{"formula": "gallium arsenide GaAs", "case": "Ga-site Ag, charge -1, spin 1/2, about C1 symmetry, nucleus: Ga with 4 As at 2.42 to 2.46 Å, 2.42 Å from the atom with the most spin", "xc": "PBEsol on HSE06 geometries", "remark": "sensitive to the k-mesh; the isotropic part lacks core polarization", "gallium-69 contact hyperfine constant [MHz]": -19.5, "dipolar hyperfine coupling T(⁶⁹Ga) (A∥ = A_iso + 2T) [MHz]": -0.62}
{"formula": "gallium nitride GaN", "case": "Cd-Ge pair (Cd_Ga–Ge_Ga), charge +1, spin 1/2, about C1 symmetry, nucleus: Ga with 4 N at 1.93 to 1.97 Å, 5.16 Å from the atom with the most spin", "xc": "r2SCAN on HSE06 geometries", "remark": "the isotropic part lacks core polarization; in a test radical the isotropic part was over 25% off the all-electron value", "gallium-69 contact hyperfine constant [MHz]": -23.6, "dipolar hyperfine coupling T(⁶⁹Ga) (A∥ = A_iso + 2T) [MHz]": 2.76}
{"formula": "β-Ga2O3", "sg": "C2/m", "case": "Zn on Ga's site next to interstitial Li, charge +1, spin 1/2, on the Ga site with 4 O at a mean 1.84 Å, about C1 symmetry, nucleus: Ga with 4 O at 1.82 to 1.88 Å, 3.12 Å from the atom with the most spin", "xc": "DD-PBE0 on HSE06 geometries", "remark": "the isotropic part lacks core polarization", "gallium-69 contact hyperfine constant [MHz]": -32.9, "dipolar hyperfine coupling T(⁶⁹Ga) (A∥ = A_iso + 2T) [MHz]": 0.68}
{"formula": "gallium phosphide GaP", "case": "Ga-site Ta, charge 0, spin 1, about Td symmetry, nucleus: Ga with 4 P at 2.35 to 2.37 Å, 3.89 Å from the atom with the most spin, mean of 12 alike", "xc": "DD-PBE0 on HSE06 geometries", "remark": "the isotropic part lacks core polarization", "gallium-69 contact hyperfine constant [MHz]": 90.6, "dipolar hyperfine coupling T(⁶⁹Ga) (A∥ = A_iso + 2T) [MHz]": 2.81}